According to r2SCAN, intermetallic FeNiGaAl [F-43m] has an absorptive part of the interband relative permittivity at 0.5 eV of 27, an absorptive part of the interband relative permittivity at 0.75 eV of 29, an absorptive part of the interband relative permittivity at 1 eV of 25, an absorptive part of the interband relative permittivity at 1.25 eV of 28, an absorptive part of the interband relative permittivity at 1.5 eV of 31 and an absorptive part of the interband relative permittivity at 2 eV of 21. At the HSE06 level, C22H24Er2O16 [P-1] (remark: 4f levels left out) shows a computed band gap of 4.5 eV. At the r2SCAN level, Ti3NiIr2GaAl2 [Amm2] shows an electronic density of states at the Fermi level N(E_F) of 0.17 per eV per atom. At the r2SCAN level, Fr2AgGaF6 (francium silver gallium fluoride) [Fm-3m] shows a computed band gap of 3.4 eV. At the r2SCAN level, ScHf2Co4Si4 [Immm] shows an electronic density of states at the Fermi level N(E_F) of 0.45 per eV per atom. At the r2SCAN level, intermetallic V2CoRh [P4/mmm] shows a nearest-neighbour V–Co distance of 2.59 Å and a nearest-neighbour V–Rh distance of 2.59 Å. At the r²SCAN+rVV10 level, Sr2Pd2Bi [Immm] shows an unscreened Drude plasma energy of 3.66 eV, a lowest bare plasma energy over all polarisations of 0.65 eV, a lowest plasmon energy ħω_pl of 1.55 eV, an energy width of the transparent range above the plasmon of 0.00 eV, a solar energy absorption of an opaque layer of 51 % and a luminous transmittance of a 10 nm thick film of 28 %. At the r2SCAN level, intermetallic Nb2ZnAl3 [P63/mmc] shows a bulk elastic modulus of 154 GPa.